crystal & symmetry & method & hole effective mass along the b axis [mₑ] & hole effective mass along the c axis [mₑ] & a-axis hole effective mass [mₑ] \\
\hline
barium antimonate & Fddd & r2SCAN meta-GGA & 2.5 & 3.5 & 3.7 \\